Calculated properties

monoclinic HfO2 (P21/c), W on Hf's site, net spin 2 μB at charge -2 and 1 μB at charge -3, in a metastable form at charge -3 by HISS (remark: one charge is never the lowest (negative U); the same atoms are lower as another defect; such barriers missed their lab check, and real ones can be far lower) => classical capture barrier from the configuration-coordinate curves (electron capture at charge -2) 0.27 eV